Computed values

[HSE06 hybrid DFT] monoclinic Ba₄CoAu (C2/m), cell parameters taken from Ba₄PtAu: density of states within about 0.2 eV of the Fermi level = 0.531 states/eV per atom
[DFT-LDA] tetragonal BaIn₄GeSi₂ (P4/mmm): density of states within about 0.2 eV of the Fermi level = 0.428 states/eV per atom